DFT results

Crystal & Space group & Case & Theory & Result \\
\hline
Ir8Ni & I4/mmm & - & DFT-LDA & mean density of states in a window of roughly ±0.2 eV centred on E$_F$ 1.038 states/eV per atom \\
Al2Se5 & C2/m & at 1.5 GPa & HSE06+D3 & calculated VBM–CBM gap 2.10 eV \\